Simulation summary

PBEsol gives Al₂Ru [Pmmm, #47] a density of states within about 0.2 eV of the Fermi level of 0.190 states/eV per atom, a Drude plasma energy (mean over directions) of 3.726 eV, a Drude plasma energy (in the basal plane) of 4.116 eV, a Drude plasma energy (along c) of 2.788 eV, a resistivity times mean free path, ρλ (mean over directions) of 23.53 10⁻¹⁶ Ω m² and a resistivity times mean free path, ρλ (in the basal plane) of 19.09 10⁻¹⁶ Ω m².